DFT results

r²SCAN+D3(BJ) run on C14H18Au2Cl4N2 in C2/m, +1.5% biaxial strain in the (001) plane (remark: doubtful) finished: average electron effective mass = 1.49 m0
r2SCAN run on AlGaSe3TeZn in P1, triclinic finished: average electron effective mass = 0.19 m0
PBEsol run on AlCuSe3Zn in Cm, monoclinic finished: average electron effective mass = 0.09 m0
PBEsol run on HgMg4Se2Te3 in R3m finished: average electron effective mass = 0.11 m0
r2SCAN run on TiSnPt2S8 in C2/m, -0.8% uniaxial strain along [001] finished: average electron effective mass = 0.40 m0
r2SCAN run on BaCaMg4As4 in Cmmm finished: average electron effective mass = 0.29 m0
rVV10 run on C8H6Te2 in P21/c, monoclinic (remark: doubtful) finished: average electron effective mass = 1.94 m0
GAM run on Al2As3In4P3 in P3m1, trigonal finished: average electron effective mass = 0.06 m0
r2SCAN run on ordered Rb3OCl0.5Br0.5 in Cmmm, orthorhombic finished: average electron effective mass = 0.38 m0
rev-vdW-DF2 run on Sb3AsS6 in P21/m (remark: doubtful: the gap is so narrow that the bands may be inverted) finished: average electron effective mass = 0.26 m0
mBJ run on MgCd3S4 in R3m finished: average electron effective mass = 0.28 m0
PBEsol+D3(BJ) run on AlInMgS2Te2 in C2, monoclinic, same cell size and shape as CdAlInS2Te2 finished: average electron effective mass = 0.25 m0
r2SCAN run on AlIn6Sb7 in R3, rhombohedral finished: average electron effective mass = 0.02 m0
LDA run on HfPt2S8Sn in P2/m, monoclinic finished: average electron effective mass = 0.44 m0
PBEsol+D3 run on C3H3N7S3 in P-1, triclinic (remark: doubtful) finished: average electron effective mass = 1.63 m0
HSE06 run on IrSbTe in P213, +2% biaxial strain in the (111) plane (remark: doubtful: two programs disagree under PBEsol) finished: average electron effective mass = 0.68 m0
SCAN run on Sr3SiN3 in R-3 finished: average electron effective mass = 1.70 m0
r2SCAN run on Y4GaScN6 in C2/m finished: average electron effective mass = 0.30 m0
PBEsol run on ordered MgSnTe0.25S0.25Se1.5 in Cm, monoclinic, same cell size and shape as Mg4Zn4TeSSe6 (remark: doubtful: the gap is so narrow that the bands may be inverted) finished: average electron effective mass = 0.51 m0
r²SCAN+D3(BJ) run on C3H3BrN2S3 in P21/m, monoclinic, biaxially strained by -0.5% in the (001) plane (remark: doubtful) finished: average electron effective mass = 3.57 m0
HSE06+D3 run on C9H10N2 in P21 finished: average electron effective mass = 1.27 m0
r2SCAN run on AlAsIn2P2 in P3m1, trigonal finished: average electron effective mass = 0.10 m0
SCAN+rVV10 run on BIn3P4 in Amm2, orthorhombic finished: average electron effective mass = 0.11 m0
r2SCAN run on BiCa2CdP in Cmc21, orthorhombic finished: average electron effective mass = 0.38 m0
PBEsol run on CInLi in P63/mmc, hexagonal (remark: doubtful: the gap is so narrow that the bands may be inverted) finished: average electron effective mass = 0.05 m0
r2SCAN run on GdNbO4 in C2/c, monoclinic, -2% [010] uniaxial strain finished: average electron effective mass = 1.25 m0
v2-sregTM run on Cl6K2Pu in C2/m, monoclinic (remark: doubtful) finished: average electron effective mass = 4.13 m0
r2SCAN run on AsPSr in Pna21, orthorhombic (remark: doubtful: two programs disagree under PBEsol) finished: average electron effective mass = 0.79 m0
TPSS run on MgSnO3 in Cmcm finished: average electron effective mass = 0.24 m0
optB88-vdW run on ordered Ga0.5Sc0.5BN2 in I-4m2, tetragonal (remark: doubtful: the gap is so narrow that the bands may be inverted) finished: average electron effective mass = 0.17 m0
PBEsol run on BaBiCuS3 in Cmcm (remark: doubtful) finished: average electron effective mass = 0.39 m0
PBEsol run on inverse spinel Mg2O4Ti in Imma, orthorhombic, +3% biaxial strain in (001), no Poisson relaxation finished: average electron effective mass = 1.61 m0